First-principles data

Calculations on a (100) slab of CsPbBr3 [I4/mcm, No. 140] (12.5-Å-thick slab) with PET-OMat-S (machine-learned potential) yield an E_surf of 0.10 J/m2. Calculations on a (001) slab of Ni3Sn4 [C2/m, No. 12] (15.0-Å-thick slab) with DFT (PBE) (remark: doubtful: it includes the strain energy of another functional's geometry) yield an E_surf of 1.02 J/m2.